According to HSE06 at r²SCAN's lattice, C(N)-V(N) in β-silicon nitride (P63/m, no. 176) (Cs geometry, charge q = 0) has a defect bond length d_C-Si (shortest) of 1.681 angstrom.
At the PBEsol at r²SCAN's lattice level, C on O's site next to Ge on Si's site in α-quartz SiO2 (P3221) (charge 0, C1 symmetry) shows a carbon–silicon bond distance in the defect center of 1.801 angstrom.